Simulation summary

formula; case; theory; remark; result
Ru(0001) surface reaction Cp → cyclo[CCHCHCHCH] + H (all species adsorbed); -; harmonic transition-state theory on RPBE//rev-vdW-DF2; -; "log10 k_fwd (s⁻¹) at 200 °C 4.3; log10 k_fwd (s⁻¹) at 300 °C 5.9; log10 k_fwd (s⁻¹) at 400 °C 7.0; log10 of the reverse rate constant in s⁻¹ at 300 °C, per site at unit coverages 8.6"
H transfer from Mo(acac)2* to the Mo(321) surface to give Mo(CH3C(O)CHC(CH2)O)(acac)* + H*; acac: acetylacetonate; harmonic transition-state theory on RPBE//rev-vdW-DF2; -; "log10 k_fwd (s⁻¹) at 200 °C 13.0; log10 k_fwd (s⁻¹) at 300 °C 13.1; log10 k_fwd (s⁻¹) at 400 °C 13.1; log10 of the reverse rate constant in s⁻¹ at 300 °C, per site at unit coverages 5.3"
Langmuir–Hinshelwood step Rh(CH2CHCH2)3* + O* → Rh(CH2CHCH2)2(CH2CHCH)* + OH* on the (111) surface of Rh precovered with 10.2 O per nm²; supercell area of 1.57 nm²; harmonic transition-state theory on r2SCAN+rVV10//rev-vdW-DF2; "the same calculation in rev-vdW-DF2 missed its lab check on clean surfaces' barriers; the slab's lower magnetic state isn't used; may be too fast, as any rise to the separated fragments isn't counted"; "log₁₀(k_1/s⁻¹), forward step, per site with θ = 1 for each adsorbed reactant, T = 200 °C -4.0; log₁₀(k_1/s⁻¹), forward step, per site with θ = 1 for each adsorbed reactant, T = 300 °C -1.1; log₁₀(k_1/s⁻¹), forward step, per site with θ = 1 for each adsorbed reactant, T = 400 °C 1.0"
the reaction Ti(CH3)2(Cp)* → Ti(CH3)2* + (Cp)* on Si-terminated C54-TiSi2(111); -; harmonic transition-state theory on RPBE//rev-vdW-DF2; "the path may rise further; only an estimate, as no saddle converged"; "log10 k_fwd (s⁻¹) at 200 °C -1.9; log10 k_fwd (s⁻¹) at 300 °C 0.6; log10 k_fwd (s⁻¹) at 400 °C 2.4"
hfac* + NH3* → Hhfac* + NH2* on Ir(211); Hhfac: hexafluoroacetylacetone (enol), hfac: hexafluoroacetylacetonate; harmonic transition-state theory on optB88-vdW//rev-vdW-DF2; "the same calculation in rev-vdW-DF2 missed its lab check on barriers; a lower minimum lies just before the saddle"; "log₁₀(k_1/s⁻¹), forward step, per site with θ = 1 for each adsorbed reactant, T = 200 °C 0.7; log₁₀(k_1/s⁻¹), forward step, per site with θ = 1 for each adsorbed reactant, T = 300 °C 2.7; log₁₀(k_1/s⁻¹), forward step, per site with θ = 1 for each adsorbed reactant, T = 400 °C 4.2"
surface reaction CCHCHO(ads) + O(ads) → CCHCO(ads) + OH(ads) on Co(0001); -; harmonic transition-state theory on RPBE//rev-vdW-DF2; -; "log₁₀(k_1/s⁻¹), forward step, per site with θ = 1 for each adsorbed reactant, T = 200 °C -2.5; log₁₀(k_1/s⁻¹), forward step, per site with θ = 1 for each adsorbed reactant, T = 300 °C 0.2; log₁₀(k_1/s⁻¹), forward step, per site with θ = 1 for each adsorbed reactant, T = 400 °C 2.0; log10 of the reverse rate constant in s⁻¹ at 300 °C, per site at unit coverages 4.0"
the reaction Ni(EtCp)* → Ni(cyclo[C(CHCH3)CHCHCHCH])* + H* on Ni/Si-terminated NiSi(111); -; harmonic transition-state theory on r2SCAN+rVV10//rev-vdW-DF2; "the same calculation in rev-vdW-DF2 missed its lab check on barriers; the barrier may be too low, as DFT didn't follow the whole path"; "log10 k_fwd (s⁻¹) at 200 °C 6.5; log10 k_fwd (s⁻¹) at 300 °C 7.6; log10 k_fwd (s⁻¹) at 400 °C 8.4; log10 of the reverse rate constant in s⁻¹ at 300 °C, per site at unit coverages 0.4"